Simulation summary

r²SCAN gives K2VTe3O12 (10-14) in R-3m a specific surface energy of 0.71 J/m^2.
PBEsol gives Hf4TiN4 (hafnium titanium nitride) in I4/m a volume per atom of 12.2 Å³ per atom.